Calculated properties

HF2⁻-induced splitting of the Si–Si linkage in SiH2F-SiH3 (a molecular model of silicon) in water with NH4⁺ present, 3 further explicit waters, etchant at 1 mol/L, its parts already together, an alternative to the lowest path found, associative path
functional: DLPNO-CCSD(T)/CBS//B3LYP-D4 plus ωB97M-V/SMD solvation
remark: this method missed its lab check
ΔG‡ at 25 °C (maximum rise in G from the reactants or any prior minimum): 84.4 kJ/mol

F⁻-induced Sc–O bond scission in the Sc2O3 model cluster Sc(OH)2(H2O)-OSc(OH)2(H2O) in water, 3 further explicit waters, etchant at 1 mol/L, a path on which the metal first binds the new group
functional: ωB97M-V/SMD//B3LYP-D4
remark: this method missed its lab check; the metal has fewer neighbors than in many solids, so may react far more easily than its film; the metal may hold too few waters; ωB97M-V's barriers on metals are below measured ones; forms with a further bridge, which can be much lower, were left out
ΔG‡ at 25 °C (maximum rise in G from the reactants or any prior minimum): 31.2 kJ/mol
base-10 logarithm of the per-bond Eyring rate in s⁻¹ at 25 °C and an etchant concentration of 1 mol L⁻¹: 7.3

attack by H2O2, with retention of its O–O bond, that ruptures the Al–O bond of an Al(OH)F(H2O)-OAl(OH)2(H2O) cluster representing Al2O3 in aqueous medium, 3 further explicit waters, etchant at 1 mol/L, a path on which the metal first binds the new group
functional: r²SCAN-D4/SMD//B3LYP-D4
remark: this method missed its lab check; the metal has fewer neighbors than in many solids, so may react far more easily than its film; the metal may hold too few waters; ωB97M-V's barriers on metals are below measured ones; forms with a further bridge, which can be much lower, were left out
ΔG‡ at 25 °C (maximum rise in G from the reactants or any prior minimum): 45.2 kJ/mol
base-10 logarithm of the per-bond Eyring rate in s⁻¹ at 25 °C and an etchant concentration of 1 mol L⁻¹: 4.9

the aqueous oxidation of the Ge-H bond of GeH(SiH3)2-H (a cluster model of SiGe) by H2O2 with HCl, 3 further explicit waters, etchant at 1 mol/L, its parts already together, one-step oxidation
functional: ωB97M-V/SMD//B3LYP-D4
remark: this method missed its lab check; B3LYP-D4 and ωB97M-V disagree, so the saddle may be misplaced; ωB97M-V's barriers for Ge and SiGe are far above those from measured etch rates
ΔG‡ at 25 °C (maximum rise in G from the reactants or any prior minimum): 129.6 kJ/mol
per-bond log10 TST rate (rate in s⁻¹) for 1 M preassociated etchant at T = 25 °C: -9.9

GeH2(OH)-GeH3 as a germanium cluster model, Ge-Ge bond oxidized by H2O2(aq) with F⁻(aq), 3 further explicit waters, etchant at 1 mol/L, its parts already together, one-step oxidation
functional: r²SCAN-D4/SMD//B3LYP-D4
remark: this method missed its lab check; ωB97M-V's barriers for Ge and SiGe are far above those from measured etch rates
ΔG‡ at 25 °C (maximum rise in G from the reactants or any prior minimum): 88.1 kJ/mol
per-bond log10 TST rate (rate in s⁻¹) for 1 M preassociated etchant at T = 25 °C: -2.6

the aqueous cleavage of the Hf-O bond of Hf(OH)3-OHf(OH)3 (a cluster model of HfO2) by OH⁻, 6 further explicit waters, etchant at 1 mol/L, hydrolysis
functional: PBE0-D3(BJ)/SMD//B3LYP-D4
remark: this method missed its lab check; the metal has fewer neighbors than in many solids, so may react far more easily than its film; the metal may hold too few waters; ωB97M-V's barriers on metals are below measured ones; forms with a further bridge, which can be much lower, were left out
ΔG‡ at 25 °C (maximum rise in G from the reactants or any prior minimum): 50.2 kJ/mol
base-10 logarithm of the per-bond Eyring rate in s⁻¹ at 25 °C and an etchant concentration of 1 mol L⁻¹: 4.0

aqueous oxidation of the Si-Si bond of SiH2-SiH2 in the ring SiH2(SiH2)5 (a cluster model of amorphous silicon) by H2O2, 3 further explicit waters, etchant at 1 mol/L, multistep oxidation
functional: r²SCAN-D4/SMD//B3LYP-D4
remark: this method missed its lab check
ΔG‡ at 25 °C (maximum rise in G from the reactants or any prior minimum): 89.5 kJ/mol
base-10 logarithm of the per-bond Eyring rate in s⁻¹ at 25 °C and an etchant concentration of 1 mol L⁻¹: -2.9

W–O bond cleavage in WO2(OH)-OWO2OH (a cluster model of WO3) by H3PO4 in aqueous solution, 6 further explicit waters, etchant at 1 mol/L, a path on which the metal first binds the new group
functional: r²SCAN-D4/SMD//B3LYP-D4
remark: this method missed its lab check; the vibrations don't confirm a saddle; the metal has fewer neighbors than in many solids, so may react far more easily than its film; the metal may hold too few waters; ωB97M-V's barriers on metals are below measured ones; forms with a further bridge, which can be much lower, were left out
ΔG‡ at 25 °C (maximum rise in G from the reactants or any prior minimum): 39.1 kJ/mol
base-10 logarithm of the per-bond Eyring rate in s⁻¹ at 25 °C and an etchant concentration of 1 mol L⁻¹: 5.9

aqueous cleavage of the Si-O bond of Si(OH)3-OGe(OH)3 (a cluster model of SiGe's oxide) by HF2⁻ with NH4⁺, 3 further explicit waters, etchant at 1 mol/L, its parts already together, associative path
functional: PBE0-D3(BJ)/SMD//B3LYP-D4
remark: this method missed its lab check
ΔG‡ at 25 °C (maximum rise in G from the reactants or any prior minimum): 48.1 kJ/mol
per-bond log10 TST rate (rate in s⁻¹) for 1 M preassociated etchant at T = 25 °C: 4.4

Si–O bond cleavage in Si(OH)3-OSi(OSiH3)3 (a cluster model of SiO2) by H3PO4 in aqueous solution, 3 further explicit waters, etchant at 1 mol/L, associative path
functional: ωB97M-V/SMD//B3LYP-D4
remark: this method missed its lab check
ΔG‡ at 25 °C (maximum rise in G from the reactants or any prior minimum): 64.2 kJ/mol
base-10 logarithm of the per-bond Eyring rate in s⁻¹ at 25 °C and an etchant concentration of 1 mol L⁻¹: 1.6
log_10 of the second-order transition-state theory rate constant per bond in M⁻¹ s⁻¹ (25 °C, dilute limit): 1.6

cleavage of the silicon–bromine bond by aqueous F⁻ on a halogen-etched silicon surface modeled as a Si(SiH3)3–Br cluster, 6 further explicit waters, etchant at 1 mol/L, associative path
functional: ωB97M-V/SMD//B3LYP-D4
remark: this method missed its lab check; rough, as its top isn't a saddle
ΔG‡ at 25 °C (maximum rise in G from the reactants or any prior minimum): 20.9 kJ/mol
base-10 logarithm of the per-bond Eyring rate in s⁻¹ at 25 °C and an etchant concentration of 1 mol L⁻¹: 9.1
log_10 of the second-order transition-state theory rate constant per bond in M⁻¹ s⁻¹ (25 °C, dilute limit): 9.1

aqueous HF2⁻-induced Si–Si bond cleavage in Si(OH)3–SiH2CH3, a cluster model for Si:C, 3 further explicit waters, etchant at 1 mol/L, associative path
functional: ωB97M-V/C-PCM//B3LYP-D4
remark: this method missed its lab check
ΔG‡ at 25 °C (maximum rise in G from the reactants or any prior minimum): 83.9 kJ/mol
base-10 logarithm of the per-bond Eyring rate in s⁻¹ at 25 °C and an etchant concentration of 1 mol L⁻¹: -1.9